DFT results

At the PBEsol on r2SCAN+rVV10 geometries level, a ferroelectric Pca2_1 HfO2(001) film sandwiched between Ti-terminated TiN(111) electrodes under short-circuit conditions (8 cation planes thick, rock-salt TiN strained to fit the film, abrupt single-domain model, polarization counted from cubic fluorite, with 1/2 O removed and 1/2 N added for each outermost cation at its top interface, polarized toward the top interface) (remark: the same calculation in HSE06 missed its lab check; a band edge is near the Fermi level in r2SCAN+rVV10, so carriers may spill into the film; electrons in the film probably pin an interface's barrier) shows an electron barrier (interface that the polarization points away from) of 0.85 eV, an electron barrier (interface that the polarization points toward) of 0.27 eV, a hole barrier (interface that the polarization points away from) of 3.50 eV and a hole barrier (interface that the polarization points toward) of 4.07 eV.
At the r2SCAN+rVV10 level, a ferroelectric Pca2_1 Hf0.5Zr0.5O2(001) film sandwiched between O-terminated RuO2(100) electrodes under short-circuit conditions (10 cation planes thick, ordered alloy, rutile RuO2 strained to fit the film, abrupt single-domain model, polarization counted from cubic fluorite) (remark: the same calculation in HSE06 missed its lab check; sensitive to spin) shows an electron barrier (interface that the polarization points away from) of 3.59 eV, an electron barrier (interface that the polarization points toward) of 1.96 eV, a hole barrier (interface that the polarization points away from) of 1.00 eV and a hole barrier (interface that the polarization points toward) of 2.62 eV.
At the r2SCAN+rVV10 level, a shorted metal-ferroelectric-metal structure of Pca2_1 HfO2(111) with Ru(0001) as top and bottom electrodes (6 cation planes thick, hcp Ru strained to fit the film, abrupt single-domain model, polarization counted from cubic fluorite, with 1 O added for each outermost cation at its top interface, polarized away from the top interface) (remark: the same calculation in HSE06 missed its lab check) shows an electron barrier (interface that the polarization points away from) of 3.00 eV, an electron barrier (interface that the polarization points toward) of 2.32 eV, a hole barrier (interface that the polarization points away from) of 1.87 eV and a hole barrier (interface that the polarization points toward) of 2.55 eV.
At the HSE06 band edges on the r2SCAN+rVV10 line-up level, a wurtzite Al0.67Sc0.33N(0001) capacitor with short-circuited Mo(110) electrodes (8 cation planes thick, ordered alloy with zigzag chains of the rarer cation, bcc Mo strained to fit the film, abrupt single-domain model, with Ru in place of the metal of the electrode's first plane at its top interface, polarized away from the top interface) (remark: this method missed its lab check; an electrode reconstructed) shows an electron barrier (interface that the polarization points away from) of 1.93 eV, an electron barrier (interface that the polarization points toward) of 1.70 eV, a hole barrier (interface that the polarization points away from) of 2.24 eV and a hole barrier (interface that the polarization points toward) of 2.47 eV.
According to PBEsol with a finer k-mesh on r2SCAN+rVV10 geometries, a metal-ferroelectric-metal stack of (001)-oriented P4mm PbZr0.5Ti0.5O3 and Pd(001) electrodes at zero bias (17 cation planes (monodomain), PbO termination, ordered alloy, fcc palladium electrodes strained to the film) (remark: the same calculation in HSE06 missed its lab check; an interface reacted) has an electron barrier (interface that the polarization points away from) of 1.56 eV, an electron barrier (interface that the polarization points toward) of 1.75 eV, a hole barrier (interface that the polarization points away from) of 0.82 eV and a hole barrier (interface that the polarization points toward) of 0.63 eV.
At the TASK on r2SCAN+rVV10 geometries level, a ferroelectric Pca2_1 Hf0.5Zr0.5O2(001) film sandwiched between Ti-terminated TiN(111) electrodes under short-circuit conditions (thickness 8 cation planes, ordered alloy, rock-salt TiN strained to the film's in-plane lattice, abrupt single-domain, P relative to the cubic fluorite reference, Mo in place of the metal of the top interface's first electrode plane, P oriented away from the top interface) (remark: the same calculation in HSE06 missed its lab check; the film became distorted at an interface) shows an electron barrier (interface that the polarization points away from) of 1.66 eV, an electron barrier (interface that the polarization points toward) of 0.53 eV, a hole barrier (interface that the polarization points away from) of 3.64 eV and a hole barrier (interface that the polarization points toward) of 4.77 eV.